We ran scalar-relativistic r2SCAN on a single gas-phase pair of neutral Sc and I atoms (lowest-lying state found, unrestricted orbitals) (remark: spin-contaminated, so the true ground state's may differ) and found that its net number of unpaired spins (0.3 Å apart) is 0.00, its net number of unpaired spins (0.35 Å apart) is 0.00 and its net number of unpaired spins (0.45 Å apart) is 0.00.